Simulation summary

Crystal & Space group & Case & Theory & Remark & Result \\
\hline
monoclinic HfO$_2$ & P2$_1$/c, no. 14 & Cr replacing Hf (Cr$_\text{Hf}$), charge +1, spin 1/2, about C1 symmetry, nucleus: Cr with 6 O at 1.64 to 2.22 Å, part of the defect and with the most spin & DD-PBE0 on HSE06 geometries & - & site spin magnetisation (Voronoi-cell integration) 1.185 electrons \\
4H-SiC & - & F-vacancy pair (F$_\text{C}$–V$_\text{Si}$), 4H polytype, charge +1, spin 1, on the hexagonal site of Si and the quasi-cubic site of C, about Cs symmetry, nucleus: Si with 4 C at 1.83 to 1.91 Å, 1.83 Å from the atom with the most spin, mean of 2 alike, the lower in isotropic coupling's size of 2 such & DD-PBE0 on HSE06 geometries & - & site spin magnetisation (Voronoi-cell integration) 0.007 electrons \\
Si-I & - & Au-H pair (Au$_\text{Si}$–H$_\text{i}$), charge -1, spin 1/2, about C1 symmetry, nucleus: Si with 3 Si at 2.32 to 2.35 Å, 1 Au at 2.45 Å and 1 H at 2.62 Å, with the most spin & PBEsol on HSE06 geometries & - & site spin magnetisation (Voronoi-cell integration) 0.162 electrons \\
beta-Si$_3$N$_4$ & P6$_3$/m, no. 176 & antisite Si on the N sublattice (Si$_\text{N}$), charge +2, spin 1/2, on the N site with 3 Si at a mean 1.73 Å, about C1 symmetry, nucleus: Si with 3 N at 1.70 to 1.72 Å and 1 Si at 2.22 Å, 2.22 Å from the atom with the most spin & PBEsol on HSE06 geometries & - & site spin magnetisation (Voronoi-cell integration) 0.032 electrons \\
zinc-blende Si$_{0.5}$Ge$_{0.5}$ & - & Si vacancy (V$_\text{Si}$), an ordered alloy, charge -3, spin 1/2, about C2v symmetry, nucleus: Si with 4 Ge at 2.41 to 2.47 Å, 2.47 Å from the atom with the most spin, mean of 2 alike & HSE06 hybrid DFT & - & site spin magnetisation (Voronoi-cell integration) 0.069 electrons; integrated s spin density inside the atomic PAW sphere 0.006 electrons; l = 1 component of the spin population in the atom's PAW sphere 0.021 electrons; d-projected spin magnetization within the atom's PAW sphere 0.002 electrons \\
sinoite (Si$_2$N$_2$O) & - & Si vacancy (V$_\text{Si}$), charge +1, spin 1/2, about C1 symmetry, nucleus: Si with 1 O at 1.62 Å and 3 N at 1.72 to 1.73 Å, 4.3 Å from the atom with the most spin & HSE06 hybrid DFT & the state is in doubt & site spin magnetisation (Voronoi-cell integration) 0.000 electrons \\
bixbyite In$_2$O$_3$ & Ia$\bar{3}$, no. 206 & N-H pair (N$_\text{O}$–H$_\text{i}$), charge +1, spin 1/2, about C1 symmetry, nucleus: In with 5 O at 2.14 to 2.32 Å and 1 N at 2.15 Å, 2.15 Å from the atom with the most spin & HSE06 hybrid DFT & this charge is never the stable one & site spin magnetisation (Voronoi-cell integration) -0.005 electrons; integrated s spin density inside the atomic PAW sphere -0.008 electrons; l = 1 component of the spin population in the atom's PAW sphere -0.006 electrons; d-projected spin magnetization within the atom's PAW sphere 0.002 electrons \\
hafnon (HfSiO$_4$) & - & Si vacancy (V$_\text{Si}$), charge 0, spin 1, about C1 symmetry, nucleus: Hf with 8 O at 1.97 to 2.36 Å, 4.19 Å from the atom with the most spin & PBEsol on HSE06 geometries & a lower, rearranged state exists; the state is in doubt & site spin magnetisation (Voronoi-cell integration) 0.005 electrons \\
wurtzite GaN & P63mc & Ga on N's site, charge +3, spin 1/2, about Cs symmetry, nucleus: Ga with 4 N at 1.92 to 1.96 Å, 4.63 Å from the atom with the most spin, mean of 2 alike & PBEsol on HSE06 geometries & this charge is never the stable one & site spin magnetisation (Voronoi-cell integration) 0.009 electrons \\
rutile TiO$_2$ & - & Cu replacing Ti (Cu$_\text{Ti}$), charge 0, spin 3/2, about C1 symmetry, nucleus: Ti with 6 O at 1.81 to 2.14 Å, 3.06 Å from the atom with the most spin & r2SCAN on HSE06 geometries & a lower, rearranged state exists & site spin magnetisation (Voronoi-cell integration) -0.019 electrons \\
zinc-blende InP & F$\bar{4}$3m, no. 216 & indium–phosphorus divacancy (V$_\text{In}$–V$_\text{P}$), charge -1, spin 1/2, about C3v symmetry, nucleus: In with 3 P at 2.53 to 2.54 Å, with the most spin, mean of 3 alike & PBEsol on HSE06 geometries & this charge is never the stable one & site spin magnetisation (Voronoi-cell integration) 0.187 electrons \\
low quartz (SiO$_2$) & - & P-H pair (P$_\text{Si}$–H$_\text{i}$), charge -1, spin 1/2, about C1 symmetry, nucleus: Si with 4 O at 1.59 to 1.63 Å, 2.97 Å from the atom with the most spin & HSE06 hybrid DFT & this charge is never the stable one & site spin magnetisation (Voronoi-cell integration) 0.008 electrons; integrated s spin density inside the atomic PAW sphere 0.001 electrons; l = 1 component of the spin population in the atom's PAW sphere 0.003 electrons; d-projected spin magnetization within the atom's PAW sphere 0.003 electrons \\
rutile SnO$_2$ & - & O interstitial (O$_\text{i}$), charge +1, spin 1/2, about C1 symmetry, nucleus: Sn with 6 O at 1.96 to 2.11 Å, 2.11 Å from the atom with the most spin & PBEsol on HSE06 geometries & - & site spin magnetisation (Voronoi-cell integration) 0.001 electrons \\
zinc-blende GaP & F$\bar{4}$3m, no. 216 & P vacancy (V$_\text{P}$), charge 0, spin 1/2, about Cs symmetry, nucleus: P with 4 Ga at 2.35 to 2.37 Å, 2.35 Å from the atom with the most spin, mean of 2 alike & DD-PBE0 on HSE06 geometries & this charge is never the stable one & site spin magnetisation (Voronoi-cell integration) 0.039 electrons \\
diamond-cubic Ge & Fd$\bar{3}$m, no. 227 & vacancy-F pair (V$_\text{Ge}$–F$_\text{i}$), at the measured lattice, charge -2, spin 1/2, about C1 symmetry, nucleus: Ge with 4 Ge at 2.46 to 2.49 Å, 4.26 Å from the atom with the most spin & PBEsol on HSE06 geometries & probably depends on the cell's size; sensitive to the k-mesh & site spin magnetisation (Voronoi-cell integration) 0.030 electrons \\